| Formula | Case | Functional | Remark | Ground-state QTAIM charge of N [e] | Atoms-in-molecules (AIM) charge on N with the core vacancy present and its charge counted [e] |
|---|---|---|---|---|---|
| clean (101̄0) surface of AlN | surface N atom (bonded to 3 Al, and to Si of the adsorbate; 0.2 Å above the adsorbate-free surface's top heavy atom) beside reacted SiHCl3 (split into Cl2HSi (on Al and N) and Cl (on Al)), θ = 1.08 nm⁻² | r2SCAN on r2SCAN+rVV10 geometries | other products may be lower | -2.36 | -1.77 |